Compound, Space group, Functional, Formation energy per atom [eV atom⁻¹]
Zr2WHfC4, Pmmm, DFT-HSE06, -0.73